compound, symmetry, theory, formation energy per atom [eV/atom]
Y6Ge2PS3, C2/m, DFT (r2SCAN), -1.85